| Crystal | Case | Theory | Remark | Result |
|---|---|---|---|---|
| slab model of the antipolar orthorhombic Pbca ZrO₂ (001) surface (free-standing, 6 cation layers) | 2 adsorbed HF per face per 53 Å² surface unit cell, indices based on a 10.1 × 5.3 × 5.1 Å unit cell | r²SCAN+rVV10 | not checked against measurements | effective coordination number in cation layer 1 from the surface, averaged over both faces 5.6; effective coordination number in cation layer 2 from the surface, averaged over both faces 6.8; effective coordination number in cation layer 3 from the surface, averaged over both faces 6.8 |
| free-standing α-Al₂O₃(01-12) slab (corundum, R-3c) with 8 cation layers | indexed to lattice parameters 4.8, 4.8 and 13.0 Å, both faces N-substituted, each with 1 × (2 N for 3 O) per 24 Å² cell | r²SCAN+rVV10 | not checked against measurements | effective coordination number in cation layer 1 from the surface, averaged over both faces 3.9; effective coordination number in cation layer 2 from the surface, averaged over both faces 4.5; effective coordination number in cation layer 3 from the surface, averaged over both faces 5.8; effective coordination number in cation layer 4 from the surface, averaged over both faces 5.8 |
| slab model of the antipolar orthorhombic Pbca HfO₂ (011) surface (free-standing, 8 cation layers) | 6 adsorbed H₂O per face per 72 Å² surface unit cell, indices based on a 10.0 × 5.2 × 5.0 Å unit cell | r²SCAN+rVV10 | not checked against measurements | effective coordination number in cation layer 1 from the surface, averaged over both faces 6.3; effective coordination number in cation layer 2 from the surface, averaged over both faces 6.8; effective coordination number in cation layer 3 from the surface, averaged over both faces 6.9; effective coordination number in cation layer 4 from the surface, averaged over both faces 6.9 |
| β-Ga₂O₃ film (C2/m phase, (010) orientation, free-standing, 10 cation layers) | planes indexed in a 12.2 Å × 3.0 Å × 5.8 Å cell, no surface passivation, after in-plane cell relaxation, using pre-relaxation areas | r²SCAN+rVV10 | not checked against measurements | effective coordination number in cation layer 1 from the surface, averaged over both faces 4.3; effective coordination number in cation layer 2 from the surface, averaged over both faces 4.5; effective coordination number in cation layer 3 from the surface, averaged over both faces 4.8; effective coordination number in cation layer 4 from the surface, averaged over both faces 4.9; effective coordination number in cation layer 5 from the surface, averaged over both faces 4.9 |